DFT results

| Compound | Space group | System | Theory | DFT-LDA bandgap Eg [eV] | expt. |
|---|---|---|---|---|---|
| khatyrkite (copper dialuminide) | - | compare: structure | DFT-LDA | 0.00 | band gap 0 eV (Al2Cu type, a metal, no gap) |
| Mo6IrSi | Pm-3 | compare: mixture | DFT-LDA | 0.00 | - |
| Heusler LuCu2In | - | compare: mixture | DFT-LDA | 0.00 | - |
| SrAg4Sb2 | R-3m | compare: mixture | DFT-LDA | 0.00 | - |